DFT results

When a neutral H vacancy defect in Ti3SnH in Pm-3m (supercell size: 35 atoms) is calculated with BEEF-vdW, the electronic DOS in a window of about ±0.4 eV centered on the Fermi energy is 1.105 states/eV per atom. We ran r2SCAN meta-GGA on the Ni2CuIn(100) surface in I-4m2 (7.5 Å thick layer) and found that its ⟨dNN⟩ is 2.512 Å, its slab thickness between the outermost nuclei is 6.038 Å and its shortest interatomic contact is 2.478 Å.